Calculated properties

| Formula | Space group | System | Method | Remark | Work function φ [eV] |
|---|---|---|---|---|---|
| PtZrSi(1 1 0) | F4̄3m, no. 216 | thickness t = 6.5 Å | GGA-PBE | - | 3.89 |
| MnP-type CrP(0 0 1) | - | thickness t = 11.8 Å | DFT-LDA | doubtful | 4.95 |